Simulation summary

Within LDA, ZnAg2SiSSe3 (Cm) (-1.6% biaxial strain parallel to (100)) is found to have an atomic volume of 21.7 A^3/atom. Zr3TaC2N2 (Cmmm) was studied in PET-OMAD-S (machine-learned potential), where its atomic volume equals 11.8 A^3/atom. Within GGA-PBEsol, In6PAs5 (P3m1) is found to have an atomic volume of 27.7 A^3/atom. HfNb2N (P4/nmm) (+2% biaxial strain in the (001) plane) was studied in r²SCAN+SOC, where its atomic volume equals 15.4 A^3/atom. Within GGA-PBEsol, BeCdO2 (I-42d) (at 3 GPa) is found to have an atomic volume of 10.2 A^3/atom. Within GGA-PBEsol, Co4N (Pm-3m) (+1% uniaxial strain along [111]) is found to have an atomic volume of 9.9 A^3/atom. ordered RuGe0.5Sn0.5 (P4/mmm) was studied in GGA-PBEsol, where its atomic volume equals 14.9 A^3/atom. Within GGA-PBEsol, Sn2Ge3 (Imma) is found to have an atomic volume of 27.5 A^3/atom. Within LDA, InCaAsO (P63mc) is found to have an atomic volume of 20.4 A^3/atom. Within r²SCAN+D3(BJ), PtSSe (C2/m) is found to have an atomic volume of 21.2 A^3/atom. GaK2F5 (P4/mmm) was studied in r²SCAN+SOC, where its atomic volume equals 16.8 A^3/atom. HfHgBr6 (R-3) was studied in GGA-PBEsol, where its atomic volume equals 29.2 A^3/atom.